DFT results

orthorhombic Ge5Si4C (Imm2), Si-site Ga (Ga_Si) (site 1 of 4), on 1 of 20 sublattice sites; r²SCAN+SOC; density of states within about 0.4 eV of the Fermi level: 0.092 states/eV per atom
MoPt2SiGe2 (Pmc21), neutral C interstitial, 24-atom cell; r²SCAN+rVV10; density of states within about 0.4 eV of the Fermi level: 0.266 states/eV per atom
tetragonal hafnium titanium silicide (HfTiSi) (P4/nmm); PET-OMat-S (machine-learned potential); shear modulus (Hill average): 56.86 GPa; Young's modulus (Hill average): 149.3 GPa; elastic constant C11: 164.9 GPa; elastic constant C12: 127.8 GPa; elastic constant C13: 90.06 GPa; elastic constant C33: 260.0 GPa
tetragonal W-Mo compound W5Mo (P4/mmm), W-site vanadium (site 3 of 3), on 1 of 20 sublattice sites; r²SCAN+SOC; substitution energy: -0.43 eV
monoclinic silver copper tin telluride (AgCuSnTe3) (P21/m), neutral missing Cu atom (v_Cu), simulation box of 24 atoms; DFT-HSE06 (remark: doubtful: the cells may differ in a second way, such as a distortion that only some of them made, so their differences needn't come from the stated change); density of states within about 0.4 eV of the Fermi level: 0.408 states/eV per atom
rhombohedral titanium selenide (Ti2Se3) (R-3c); r²SCAN+D3(BJ)-ATM; volume: 20.4 Å³ per atom
cubic cesium manganese trichloride, neutral H in an interstitial position (H_i), 30 atoms per supercell, pure elements as reference; PET-OMat-S (machine-learned potential); defect formation energy: 1.37 eV
orthorhombic ordered Ga0.5Al0.5As0.75Sb0.25 (Cmm2), As-site Ge (Ge_As) (site 1 of 2), on 1 of 12 sublattice sites; DFT-r2SCAN; lattice constant a: 8.200 Å; lattice constant b: 8.207 Å; lattice constant c: 5.796 Å; mean distance from the doped site to its 4 nearest neighbours: 2.454 Å; change in volume per atom: 0.144 %